Calculated properties

Task: estimate the MN15 result for trigonal HgGeTeO6 (space group P312, trigonal).
Answer: theoretical minimum direct energy gap 5.205 eV

Task: estimate the evGW0@r2SCAN result for monoclinic KCs2HS2O8 (space group C2/m, monoclinic).
Answer: theoretical minimum direct energy gap 8.638 eV